[HSE06] Ag5In (space group P-62m), Ga substituting for In, 1 in 6: substitution energy E_sub = 0.3 eV